r2SCAN+rVV10 run on tetragonal AgCd₂InSe₄ [I-42m] finished: rms vibrational amplitude of silver along a single axis at T = 298 K = 0.193 Å, rms vibrational amplitude of cadmium along a single axis at T = 298 K = 0.154 Å, rms vibrational amplitude of indium along a single axis at T = 298 K = 0.131 Å, rms vibrational amplitude of selenium along a single axis at T = 298 K = 0.135 Å
r2SCAN meta-GGA run on orthorhombic lithium orthoarsenate (Li₃AsO₄) [Pmn2₁] finished: rms vibrational amplitude of lithium along a single axis at T = 298 K = 0.105 Å, rms vibrational amplitude of arsenic along a single axis at T = 298 K = 0.071 Å, rms vibrational amplitude of oxygen along a single axis at T = 298 K = 0.088 Å
r2SCAN meta-GGA run on tetragonal BaSr₄Au₂O₈ [I4/mmm] finished: rms vibrational amplitude of barium along a single axis at T = 298 K = 0.089 Å, rms vibrational amplitude of strontium along a single axis at T = 298 K = 0.094 Å, rms vibrational amplitude of gold along a single axis at T = 298 K = 0.072 Å, rms vibrational amplitude of oxygen along a single axis at T = 298 K = 0.095 Å
r2SCAN meta-GGA run on L12 MnNi₃ [Pm-3m] finished: rms vibrational amplitude of manganese along a single axis at T = 298 K = 0.063 Å, rms vibrational amplitude of nickel along a single axis at T = 298 K = 0.064 Å
r2SCAN meta-GGA run on stillwellite-type barium borophosphate finished: rms vibrational amplitude of barium along a single axis at T = 298 K = 0.085 Å, rms vibrational amplitude of boron along a single axis at T = 298 K = 0.077 Å, rms vibrational amplitude of phosphorus along a single axis at T = 298 K = 0.074 Å, rms vibrational amplitude of oxygen along a single axis at T = 298 K = 0.099 Å
r2SCAN meta-GGA run on AlB2-type ScB2 [P6/mmm] finished: rms vibrational amplitude of scandium along a single axis at T = 298 K = 0.052 Å, rms vibrational amplitude of boron along a single axis at T = 298 K = 0.061 Å
r2SCAN meta-GGA run on alpha-Zr₂N₂S finished: rms vibrational amplitude of zirconium along a single axis at T = 298 K = 0.058 Å, rms vibrational amplitude of nitrogen along a single axis at T = 298 K = 0.067 Å, rms vibrational amplitude of sulfur along a single axis at T = 298 K = 0.075 Å
r2SCAN+rVV10 run on orthorhombic BaSrMgS₃ [Pnma] finished: rms vibrational amplitude of barium along a single axis at T = 298 K = 0.097 Å, rms vibrational amplitude of strontium along a single axis at T = 298 K = 0.100 Å, rms vibrational amplitude of magnesium along a single axis at T = 298 K = 0.096 Å, rms vibrational amplitude of sulfur along a single axis at T = 298 K = 0.100 Å
r2SCAN meta-GGA run on chalcopyrite-type BeSiP₂ finished: rms vibrational amplitude of beryllium along a single axis at T = 298 K = 0.085 Å, rms vibrational amplitude of silicon along a single axis at T = 298 K = 0.071 Å, rms vibrational amplitude of phosphorus along a single axis at T = 298 K = 0.071 Å
r2SCAN meta-GGA run on hexagonal Ho₂OSeF₂ [P6₃/m] finished: rms vibrational amplitude of holmium along a single axis at T = 298 K = 0.067 Å, rms vibrational amplitude of oxygen along a single axis at T = 298 K = 0.073 Å, rms vibrational amplitude of selenium along a single axis at T = 298 K = 0.076 Å, rms vibrational amplitude of fluorine along a single axis at T = 298 K = 0.087 Å
r2SCAN+U run on orthorhombic BaFeF₄ [Cmc2₁] finished: rms vibrational amplitude of barium along a single axis at T = 298 K = 0.114 Å, rms vibrational amplitude of iron along a single axis at T = 298 K = 0.092 Å, rms vibrational amplitude of fluorine along a single axis at T = 298 K = 0.136 Å
r2SCAN+rVV10 run on rhombohedral KTbS₂ [R-3m] finished: rms vibrational amplitude of potassium along a single axis at T = 298 K = 0.118 Å, rms vibrational amplitude of terbium along a single axis at T = 298 K = 0.085 Å, rms vibrational amplitude of sulfur along a single axis at T = 298 K = 0.090 Å
r2SCAN+rVV10 run on monoclinic Cs₂NiP₂S₆ [P2₁/c] finished: rms vibrational amplitude of cesium along a single axis at T = 298 K = 0.158 Å, rms vibrational amplitude of nickel along a single axis at T = 298 K = 0.126 Å, rms vibrational amplitude of phosphorus along a single axis at T = 298 K = 0.111 Å, rms vibrational amplitude of sulfur along a single axis at T = 298 K = 0.133 Å
r2SCAN meta-GGA run on Ruddlesden-Popper SrLa2Al2O7 [I4/mmm] finished: rms vibrational amplitude of strontium along a single axis at T = 298 K = 0.073 Å, rms vibrational amplitude of lanthanum along a single axis at T = 298 K = 0.061 Å, rms vibrational amplitude of aluminum along a single axis at T = 298 K = 0.063 Å, rms vibrational amplitude of oxygen along a single axis at T = 298 K = 0.077 Å
r2SCAN meta-GGA run on cubic HoPdBi [F-43m] finished: rms vibrational amplitude of holmium along a single axis at T = 298 K = 0.080 Å, rms vibrational amplitude of palladium along a single axis at T = 298 K = 0.088 Å, rms vibrational amplitude of bismuth along a single axis at T = 298 K = 0.078 Å
r2SCAN meta-GGA run on hexagonal hafnium metal (Hf) [P6₃/mmc] finished: rms vibrational amplitude of hafnium along a single axis at T = 298 K = 0.078 Å
r2SCAN meta-GGA run on cubic Cr₄SnS₈ [F-43m] finished: rms vibrational amplitude of chromium along a single axis at T = 298 K = 0.083 Å, rms vibrational amplitude of tin along a single axis at T = 298 K = 0.081 Å, rms vibrational amplitude of sulfur along a single axis at T = 298 K = 0.087 Å
r2SCAN meta-GGA run on RbMg(CO3)F [P-62m] finished: rms vibrational amplitude of rubidium along a single axis at T = 298 K = 0.120 Å, rms vibrational amplitude of magnesium along a single axis at T = 298 K = 0.086 Å, rms vibrational amplitude of carbon along a single axis at T = 298 K = 0.090 Å, rms vibrational amplitude of oxygen along a single axis at T = 298 K = 0.156 Å, rms vibrational amplitude of fluorine along a single axis at T = 298 K = 0.131 Å
r2SCAN+U run on Sr2PbO4-type manganese(II) orthogermanate finished: rms vibrational amplitude of manganese along a single axis at T = 298 K = 0.074 Å, rms vibrational amplitude of germanium along a single axis at T = 298 K = 0.058 Å, rms vibrational amplitude of oxygen along a single axis at T = 298 K = 0.073 Å
r2SCAN meta-GGA run on monoclinic BaNbF₇ [P2₁/m] finished: rms vibrational amplitude of barium along a single axis at T = 298 K = 0.101 Å, rms vibrational amplitude of niobium along a single axis at T = 298 K = 0.092 Å, rms vibrational amplitude of fluorine along a single axis at T = 298 K = 0.148 Å
r2SCAN meta-GGA run on rhombohedral Er₄YAl₁₅ [R-3m] finished: rms vibrational amplitude of erbium along a single axis at T = 298 K = 0.064 Å, rms vibrational amplitude of yttrium along a single axis at T = 298 K = 0.069 Å, rms vibrational amplitude of aluminum along a single axis at T = 298 K = 0.084 Å
r2SCAN meta-GGA run on MnCo6Al5 [Cmmm] finished: rms vibrational amplitude of manganese along a single axis at T = 298 K = 0.058 Å, rms vibrational amplitude of cobalt along a single axis at T = 298 K = 0.060 Å, rms vibrational amplitude of aluminum along a single axis at T = 298 K = 0.063 Å
r2SCAN meta-GGA run on tetragonal Nb₂Al [P4₂/mnm] finished: rms vibrational amplitude of niobium along a single axis at T = 298 K = 0.064 Å, rms vibrational amplitude of aluminum along a single axis at T = 298 K = 0.070 Å
r2SCAN+rVV10 run on CdZnTeSe [R3m] finished: rms vibrational amplitude of cadmium along a single axis at T = 298 K = 0.141 Å, rms vibrational amplitude of zinc along a single axis at T = 298 K = 0.130 Å, rms vibrational amplitude of tellurium along a single axis at T = 298 K = 0.113 Å, rms vibrational amplitude of selenium along a single axis at T = 298 K = 0.121 Å